First-principles data

| crystal | space group | theory | result | expt. |
|---|---|---|---|---|
| Er₃O₃BrCl₂ | C2/m, monoclinic | DFT (PBE) | volume 21.4 Å³ per atom | - |
| KMn4P3 | P4/mmm | r2SCAN+rVV10 | formation energy -0.63 eV per atom | - |
| Li₄MgNiSn₂ | P4̄m2, tetragonal | DFT (r2SCAN) | density 4.29 g/cm³; cohesive energy 2.74 eV/atom; states at Fermi level 0.29 per eV per atom | - |
| ThGeTe | I4/mmm, tetragonal | DFT (r2SCAN) | density 8.71 g/cm³; cohesive energy 5.16 eV/atom; states at Fermi level 0.20 per eV per atom | ThGeTe (tetragonal): density 8.97 g/cm³ (powder, X-ray density) |